DFT results

Crystal	System	Method	Remark	Result
the reaction AlH(CH3)2* → Al(CH3)2* + H* on Al-terminated RuAl(100) precovered with 5.6 Cl per nm²	1.07 nm² cell	rev-vdW-DF2	this method puts whole depositions too far uphill; the search may have missed a lower arrangement of the layer	reaction energy (each species adsorbed separately) -0.06 eV
β-phase PbF2(111)	ligand transfer F* + SiHCl(CH3)2 → Cl* + SiHF(CH3)2, which hands Cl to a top Pb atom (originally bonded to 7 F), 1.35 nm² cell	rev-vdW-DF2//r²SCAN+rVV10	not checked against measurements; may include a rearrangement of the surface	reaction energy (from the separated reactants to the adsorbed products, before desorption) -0.85 eV
step in which adsorbed Rh(CH2CHCH2)3 and adsorbed O react to give adsorbed Rh(CH2CHCH2)2(CH2CHCH) and adsorbed OH on Rh(100)	-	r²SCAN+rVV10//rev-vdW-DF2	this method puts whole depositions too far uphill; a bond is so stretched that an adsorbate may be little more than its pieces	reaction energy (each species adsorbed separately) -0.59 eV
uncovered TiN(100) surface	reaction AlMe2(OiPr) → AlMe(OiPr)* + Me* (dissociative adsorption), 1.16 nm² cell	RPBE//r²SCAN+rVV10	not checked against measurements; its electronic state is in doubt	reaction energy (from the separated reactants to the product) 1.07 eV
the reaction CH3CH2CH2* → CH3CHCH2* + H* on Sc/Si-terminated ScSi(010) (axes c < a < b)	-	r²SCAN+rVV10//rev-vdW-DF2	not checked against measurements	reaction energy (each species adsorbed separately) 0.48 eV
a-HfAl2O5	reaction Al-O + H2 → Al-H + H-O of one molecule with one Al-O bond, at one 1.79 Å bond picked as typical, with the attacked Al bonded to 4 O, and the leaving O to 1 Al and 2 Hf at angles of 120° and 128° to the bond	PBE0-D3(BJ) on r²SCAN+rVV10 geometries	the same calculation in r2SCAN+rVV10 missed its lab check on reaction energies; a learned potential made the glass; other bonds change too; the search is unsure in glasses with a metal; the attacked bond doesn't fully break	reaction energy (from the free gas and the empty glass, negative if favourable) 1.78 eV
monoclinic HfO2(001), hydroxylated, with 7.6 bridging OH groups per square nanometre	etch step *Hf + *OH + HF(g) + NH3(g) → *Hf-F + H2O(g) + NH3(g) (HF turning OH into H2O, with NH3 as the proton's relay), 1.06 nm² cell	rev-vdW-DF2//r²SCAN+rVV10	not checked against measurements; the product is barely a minimum	reaction energy (from the separated reactants to the adsorbed products, before desorption) -1.49 eV
BSG (Si30B8O72, B:Si = 4:15)	reaction B-O + H2 → B-H + H-O of one molecule with one B-O bond, lowest found in a search over such bonds	PBE0-D3(BJ) on r²SCAN+rVV10 geometries	the same calculation in r2SCAN+rVV10 missed its lab check on reaction energies; the glass is a bond-switching model	reaction energy (from the free gas and the empty glass, negative if favourable) 0.31 eV
reaction Ni(tmeda)Cl* → NiCl* + tmeda* on Al-terminated NiAl(100)	tmeda: tetramethylethylenediamine	RPBE//rev-vdW-DF2	this method puts whole depositions too far uphill	reaction energy (each species adsorbed separately) 0.18 eV
reaction H2* + Cl* → HCl* + H* on Al-terminated Al3Ti(110) precovered with 11.4 Cl per nm²	1.4 nm² cell	RPBE//rev-vdW-DF2	not checked against measurements; the surface itself rearranges; an adsorbed state may be short-lived; the layer rearranges into a lower form than its reference; the layer has a lower arrangement that the search missed; may include a further rebuilding of the surface	reaction energy (each species adsorbed separately) -0.09 eV
bare Al(111)	reaction Co(C5H5)(CO)* → Co(C5H5)* + CO* (further dissociation; following CoCp(CO)2 → Co(C5H5)(CO)* + CO*; the grafted Co is bonded to three Al of the surface), 1.10 nm² cell	rev-vdW-DF2//r²SCAN+rVV10	not checked against measurements	reaction energy 0.38 eV; reaction energy (to the product, at the best site found) 0.09 eV
*CH2OH → *CH2 + *OH on the Al-terminated (10-11) facet of Ni2Al3	-	rev-vdW-DF2	not checked against measurements	reaction energy (each species adsorbed separately) -1.77 eV
otherwise H-terminated Ge(111)	reaction CH3* + H* → CH4(g) (recombinative desorption) at two neighbouring top atoms (Ge-CH3 and Sn-H), 1.25 nm² cell	HSE06-D3(BJ)//r²SCAN+rVV10	not checked against measurements	reaction energy (to the separated products) 0.95 eV; reaction energy (to the adsorbed products, before desorption) 0.72 eV; desorption energy of the gaseous product 0.23 eV
otherwise H-terminated Ge(110)	reaction AsH2* + H* → AsH* + H2(g) (elimination from an adsorbed fragment; the group's H leaves with the other site's H) at two bonded surface atoms (Ge-AsH2 and Ge-H), 1.36 nm² cell	RPBE//r²SCAN+rVV10	not checked against measurements; the path's product lies well above the lowest	reaction energy (to the separated products) 1.40 eV; reaction energy (to the adsorbed products, before desorption) 1.42 eV; desorption energy of the gaseous product -0.03 eV
(2×1)-reconstructed Si(100) surface with each dimer atom capped by a single H	etch step F2(g) → F (on a further Si) + F (on the site's neighbour Si), with none of the surface's bonds parted (the first reaction of F2 near the Si-Si back bond of (*Si)2(*SiH)SiH; doped with P; P in place of a subsurface Si, two bonds from the site), 1.18 nm² cell	HSE06-D3(BJ)//r²SCAN+rVV10	not checked against measurements; a state is metallic, and so sensitive to the k-mesh; for very heavy doping, and the dopant's effect is uncertain by about 0.1 eV; its electronic state is in doubt	reaction energy (from the separated reactants to the product) -4.88 eV
reaction Al(N(CH3)2)(Me-amd)* → Al(Me-amd)* + N(CH3)2* on Al/Cu-terminated η2-CuAl(001) (axes b < c < a)	Me-amd: N,N'-dimethylacetamidinate	rev-vdW-DF2	this method puts whole depositions too far uphill	reaction energy (each species adsorbed separately) 0.38 eV